Computed values

orthorhombic Sr₂Pd₅Zn₅ (space group Pmmm, no. 47) / r²SCAN / shear modulus 38.4 GPa / modulus of elasticity 101 GPa / Poisson's ratio σ 0.32 / ρ_calc 7.83 g/cm³ / bulk modulus of elasticity 91.3 GPa / Ranganathan–Ostoja-Starzewski anisotropy index 0.13
Mg3NiO4 (space group Pm-3m) / r²SCAN+U / bulk modulus divided by modulus of rigidity 1.36 / longitudinal sound velocity vL 8.89 km s⁻¹ / vt 5.42 km s⁻¹ / average elastic wave velocity vm 5.99 km s⁻¹ / Debye temperature 849 K / κ_min 2.5 W/mK